Calculated properties

* CaO, As$_{O}$ center, 1 in every 16 substituted: DD-PBE0 calculated widest gap in the density of states around E$_F$ 3.643 eV, calculated HOMO-LUMO energy gap ΔE$_{HL}$ 0.000 eV, net spin magnetisation per cell 1 μ_B, highest spin moment of any atom 0.377 μ_B [lab value: undoped CaO (Fm-3m): band gap 7.0 eV]
* Co3Ag2Cu2 [I4mm]: DFT-PBEsol B$_0$ 166 GPa
* Pb$_2$SeO$_4$F$_2$ [C2/c]: r2SCAN+rVV10 cell volume per atom 14.9 Å3/atom
* In7P3As4 [R3], Si substituting for P, 1 in 6: optPBE-vdW (remark: doubtful) net spin magnetisation per cell 0.190 μ_B, highest spin moment of any atom 0.016 μ_B
* Ag$_4$CdHgBr$_8$ [Amm2]: DFT-HSE06 average distance between Cd and its 4 nearest neighbours 2.629 Å
* Ru$_2$ZnAl$_3$ (101) surface [P4/mmm], film thickness 11.7 Å: DFT (LDA) (remark: doubtful: it includes the strain energy of another functional's geometry) E$_{surf}$ 2.61 J/m2
* Ag$_4$Cu$_3$Ni$_2$ [C2/m]: PET-OMat-S (machine-learned potential) arithmetic mean of the Voigt and Reuss shear moduli 28.94 GPa, VRH Young's modulus 80.28 GPa, ω$_{max}$(Γ) of the simulation cell 246.4 cm-1, formation energy referenced to the C2/m phases of Ag$_4$Cu$_5$ and Ag$_4$Ni$_5$ 8.262 meV per atom, ν (Hill average) 0.387, isotropic aggregate V$_P$ 4.040 km s⁻¹
* MgCd2STe2 [Immm]: DFT (LDA) DOS within ~0.4 eV of E$_F$ 0.260 states/eV per atom
* Sc$_2$RuZn$_4$ (100) surface [P4/nmm], film thickness 10.0 Å: r2SCAN+SOC calculated energy gap 0.00 eV
* Au$_5$Ag [Amm2], neutral H$_{i}$ center, supercell size: 36 atoms, chemical potential limit: Ag-rich: SevenNet-0 (machine-learned potential) formation energy E$_f$ 0.70 eV
* LaCu$_3$S$_3$ [R-3], N$_{S}$ center, 1 in every 12 substituted: MACE-MPA-0 (machine-learned potential) substitutional energy 1.99 eV
* Ti$_3$Se (010) surface [Cmcm], film thickness 4.7 Å: DFT-HSE06 (remark: doubtful: it includes the strain energy of another functional's geometry) E$_{surf}$ 2.01 J/m2